- ScTiFe3Si in P63mc: DFT-r2SCAN volume per atom 14 Å³/atom